Computed values

[DD-PBE0] H_O defect, a single H in place of O, in a-SnO2, EF = E_CBM, μ referenced to ½O2 and ½H2 (remark: a learned potential made the glass; not checked against measurements): σ(E_f) over sites, q = +1 = 0.45 eV
[r²SCAN] missing oxygen atom in amorphous In-Sn oxide with an In-to-Sn atomic ratio of 1:1, electron chemical potential at the CBM, ½O2 as the reservoir (remark: a learned potential made the glass; not checked against measurements): σ(E_f) over sites, q = +2 = 0.71 eV